Simulation summary

formula	symmetry	system	method	remark	result
PbCdSSe	R3m	-1.5% biaxial strain in the (0001) plane	rev-vdW-DF2	-	directionally averaged hole effective mass (harmonic mean) 0.475 m₀; strain-induced change in total energy 3.791 meV atom⁻¹; ⟨σ∥⟩ (tension positive) -1.538 GPa
Ga3AlSbPAs2	Pm	+0.75% biaxial strain in the (001) plane	DFT (PBEsol)	doubtful	directionally averaged hole effective mass (harmonic mean) 0.290 m₀
PbMgS2	P3m1	-	PBE+U	-	directionally averaged hole effective mass (harmonic mean) 0.681 m₀
cubic cesium tin trichloride	-	-	DFT (PBEsol)	-	directionally averaged hole effective mass (harmonic mean) 0.064 m₀; G_Hill 10.48 GPa; Young's modulus (Voigt–Reuss–Hill average) 27.74 GPa; c11 59.39 GPa; c12 9.53 GPa